Calculations on an O atom (bonded to 2 Ga and 1 Zn; 3.07 Å from the defect) at an O vacancy (charge +2; the missing O was bonded to 1 In, 1 Ga and 1 Zn; nearest metals In at 2.3 Å, Zn at 2.4 Å, Ga at 2.8 Å, In at 3.1 Å and Ga at 3.4 Å) in amorphous InGaZnO4 of low density (5.24 g/cm³) with r2SCAN meta-GGA (remark: such values missed their lab check; a learned potential made the glass) yield a ¹⁷O QCC (C_Q) of 5.05 MHz and an EFG asymmetry parameter η of 0.79.